{"formula": "Si", "case": "Sn–Au complex (Sn_{Si}–Au_{Si}), charge 0, spin 1/2, about Cs symmetry, nucleus: Si with 3 Si at 2.32 to 2.36 Å and 1 Au at 2.36 Å, 4.13 Å from the atom with the most spin", "xc": "r2SCAN on HSE06 geometries", "remark": "rough, as it's sensitive to the k-mesh; the isotropic part lacks core polarization", "²⁹Si isotropic hf coupling (Axx + Ayy + Azz)/3 [MHz]": 27.7, "²⁹Si anisotropic HFCC A_aniso (A∥ = A_iso + 2A_aniso) [MHz]": 2.92}
{"formula": "4H-SiC", "case": "Si–B complex (Si_{C}–B_{C}), 4H polytype, charge 0, spin 1/2, on the quasi-cubic site of C and the quasi-cubic site of C, about C1 symmetry, nucleus: Si with 3 C at 1.87 to 1.88 Å and 1 Si at 2.20 Å, 4.91 Å from the atom with the most spin", "xc": "r2SCAN on HSE06 geometries", "remark": "the isotropic part lacks core polarization", "²⁹Si isotropic hf coupling (Axx + Ayy + Azz)/3 [MHz]": -34.6, "²⁹Si anisotropic HFCC A_aniso (A∥ = A_iso + 2A_aniso) [MHz]": -8.91}
{"formula": "zinc-blende SiGe", "sg": "F-43m", "case": "interstitial Co, an ordered alloy, charge +1, spin 1, about Td symmetry, nucleus: Si with 4 Ge at 2.40 Å, 4.61 Å from the atom with the most spin, mean of 12 alike", "xc": "PBEsol on HSE06 geometries", "remark": "the isotropic part lacks core polarization", "²⁹Si isotropic hf coupling (Axx + Ayy + Azz)/3 [MHz]": -3.55, "²⁹Si anisotropic HFCC A_aniso (A∥ = A_iso + 2A_aniso) [MHz]": -0.98}
{"formula": "beta-Si3N4", "sg": "P63/m", "case": "substitutional Bi on the Si site, charge 0, spin 1/2, about Cs symmetry, nucleus: Si with 4 N at 1.67 to 1.75 Å, 1.67 Å from the atom with the most spin, mean of 2 alike", "xc": "DD-PBE0 on HSE06 geometries", "remark": "this charge is never the stable one; the isotropic part lacks core polarization", "²⁹Si isotropic hf coupling (Axx + Ayy + Azz)/3 [MHz]": 8.02, "²⁹Si anisotropic HFCC A_aniso (A∥ = A_iso + 2A_aniso) [MHz]": -1.03}